DFT results

At the r²SCAN+rVV10 level, BeGa2Te4 (space group I-4) shows a volume of 28.3 Å³ per atom.